Computed values

Calculations on the Y-Ni-Ga compound Y2NiGa (space group P4/mmm) with r²SCAN yield a lattice constant a of 3.451 Å, a lattice constant c of 7.048 Å, a density of 6.058 g/cm³, a mean distance to the nearest neighbour of 2.976 Å and a mean distance from Ga to its 14 nearest neighbours of 3.251 Å.
Calculations on the L12 Fe3Pt(3 1 1) surface (4.4 Å film) with HSE yield a magnetic moment of 2.5 μB/atom.
With r2SCAN+rVV10, we obtain for Ni substituting for C in SiC2N4 (space group Pn-3m) (1 in 16) a substitution energy of 4.1 eV.
With HISS, we obtain for a (101)-oriented slab of Ta-Au compound TaAu (about 12 Å thick ({111} on the underlying cubic axes)) a density of states within about 0.2 eV of the Fermi level of 0.495 states/eV per atom.
With GGA-PBEsol, we obtain for Pb4CdTe5 (lead cadmium telluride) (space group C2/m) (remark: doubtful: it relaxed to a cell whose proportions differ from the given one's by over 8%) a volume of 32 Å³/atom.
Calculations on the (10-11) surface of TaNiSi (tantalum nickel silicide) (space group R-3m) (13.2 Å film) with GGA-PBEsol yield a density of states within about 0.2 eV of the Fermi level of 0.754 states/eV per atom.
With r2SCAN+D3(BJ), we obtain for Cl incorporated on the S sublattice (site 3 of 7) in TaW3S7Te (space group P1) (1 in 14) a density of states within about 0.4 eV of the Fermi level of 0.199 states/eV per atom.
Calculations on PtPd3As (platinum palladium arsenide) (space group C2/m) with PET-MAD-S 1.6 (machine-learned potential) yield a shear modulus (Hill average) of 46.56 GPa, a Young's modulus (Hill average) of 127.2 GPa, a highest zone-centre vibration of the computed cell of 236.5 cm⁻¹, a Poisson's ratio (Hill average) of 0.365, a longitudinal speed of sound in a polycrystal of 4.244 km/s and a transverse speed of sound in a polycrystal of 1.954 km/s.